| compound | space group | functional | remark | result |
|---|---|---|---|---|
| Rb2TlTaSe4 | I-42m | r²SCAN | doubtful | harmonic mean of the directional hole effective masses 1.029 m₀ |
| rhombohedral Al4InN5 | R3m, no. 160 | MS0 | - | harmonic mean of the directional hole effective masses 0.736 m₀ |
| monoclinic ThK2GeSeS3 | Pm, no. 6 | HLE17 | doubtful | harmonic mean of the directional hole effective masses 1.017 m₀ |
| monoclinic NbTaBaO6 | Cm, no. 8 | AM05 | doubtful | harmonic mean of the directional hole effective masses 1.340 m₀ |
| triclinic PbSnCl4 | P-1, no. 2 | mBJ | - | harmonic mean of the directional hole effective masses 2.969 m₀ |
| orthorhombic SnCa2Se2S | Imm2, no. 44 | LDA | - | harmonic mean of the directional hole effective masses 0.264 m₀; modulus of rigidity (Hill average) 34.91 GPa; polycrystalline Young's modulus (Hill) 87.69 GPa; Poisson's ratio (Voigt–Reuss–Hill average) 0.256; aggregate compressional wave velocity V_P 4.909 km s⁻¹ |
| triclinic Au4S4I3Br | P1, no. 1 | optB86b-vdW | - | harmonic mean of the directional hole effective masses 1.039 m₀ |
| Ag2GaAlO4 | I-4 | HSE12 | doubtful | harmonic mean of the directional hole effective masses 2.343 m₀ |
| Na2PdH6 | Fm-3m | optB88-vdW | - | harmonic mean of the directional hole effective masses 0.993 m₀ |
| monoclinic AgLu3O6 | P2/m, no. 10 | GGA-PBEsol | - | harmonic mean of the directional hole effective masses 1.889 m₀ |
| triclinic Al2TeSeAt2 | P-1, no. 2 | r2SCAN+D3(BJ) | doubtful | harmonic mean of the directional hole effective masses 0.609 m₀ |
| orthorhombic dicopper trioxide (Cu2O3) | Fdd2, no. 43 | AK13 | doubtful | harmonic mean of the directional hole effective masses 8.608 m₀ |
| Al2SSe2 | Cc | r²SCAN | - | harmonic mean of the directional hole effective masses 1.581 m₀ |
| Na4SeS3 | P3m1 | GGA-PBEsol | doubtful | harmonic mean of the directional hole effective masses 0.765 m₀ |
| tetragonal Hg2PbMgS4 | I-42m, no. 121 | LDA | - | harmonic mean of the directional hole effective masses 0.768 m₀ |
| tetragonal Cu2CaSiTe4 | I-42m, no. 121 | r2SCAN+D4 | - | harmonic mean of the directional hole effective masses 0.510 m₀ |